Computed values

compound; space group; case; theory; result
Mg4TeSe3; R3m; -; r²SCAN+rVV10; ΔEf -1.32 eV/atom
TiNi5Te2; I4/mmm; (001) surface, slab: large; RPBE; E_ads(H) from RPBE 0.32 eV
CsNa2Ba2H4I2Cl; I4/mmm; -; DFT (r2SCAN); magnetic moment 0.00 μ_B/atom
Tl2MgRh3O8; P63/mmc; (0001) surface; DFT (r2SCAN); work function Φ 4.49 eV